Hf₃Zr₂N₅ (No. 166), neutral interstitial H atom (Hᵢ), 30-site supercell
functional: DFT-PBEsol
DOS near EF (about ±0.4 eV): 0.298 states/eV per atom

GaAl₂As₃ (No. 44), (1 0 0) facet, 12.1 Å thin film
functional: HSE06@PBE
theoretical bandgap energy: 1.70 eV

Na3Ag2Cl5 (C2/m), Mg substituting for Na (site 1 of 2), 1 in 9
functional: DFT-PBE
a: 7.024 Å
b-axis length: 4.062 Å
c-axis lattice parameter: 16.37 Å
mean dopant–neighbour distance over the 6 closest atoms: 2.567 Å
volume change per atom: 1.981 %

MgZnSn₂O₆ (No. 146), neutral Zn vacancy (V_{Zn}), 40-site supercell
functional: DFT-r2SCAN
theoretical max. energy gap near EF: 2.720 eV
theoretical E_gap (HOMO-LUMO): 0.049 eV

Si₆Ge₅Sn (No. 156), neutral Si vacancy (V_{Si}) (site 2 of 6), 36-site supercell
functional: mBJ
remark: doubtful
total spin moment ms of the cell: 0.002 μB

H4FeMnO4 (P2/m), sheet, 2 layers
functional: r2SCAN+rVV10
remark: not the ground state
net spin moment: 0.90 μ_B/atom

SrCu₂O₃ (No. 65), (1 0 0) facet, 9.8 Å thin film
functional: MACE-MPA-0 (machine-learned potential)
E_surf: 0.72 J/m²

orthorhombic thallium iodide, 2D form, 1 ML
functional: rev-vdW-DF2
theoretical bandgap energy: 2.72 eV
experimental value: bulk TlI (Cmcm): band gap 2.8 eV

antifluorite potassium oxide (No. 225), (1 1 0) facet, 6.7 Å thin film
functional: DFT-r2SCAN
E_surf: 0.41 J/m²

Hf₂ZrTiN₄Br₄ (No. 42)
functional: rev-vdW-DF2
remark: doubtful
directional harmonic mean hole mass ⟨1/mh*⟩⁻¹: 0.564 m0

Al3NO3 (R-3m), Si substituting for N, 1 in 4
functional: DFT-PBEsol
remark: doubtful
total spin moment ms of the cell: 0.118 μB
largest single-site spin moment (m_max): 0.027 μB

Ta₄ZnSiC₂ (No. 187), neutral interstitial N atom (Nᵢ), 32-site supercell
functional: vdW-DF2
DOS near EF (about ±0.4 eV): 0.388 states/eV per atom